Calculated properties

compound & symmetry & functional & remark & energy of mixing from Ba3RuFe2O9 and Ca3RuFe2O9 in the P-3m1 structure [meV/atom] \\
\hline
BaCa$_2$RuFe$_2$O$_9$ & #156 & PBEsol & doubtful: the cell and its end members may not have kept one structure & 7.955 \\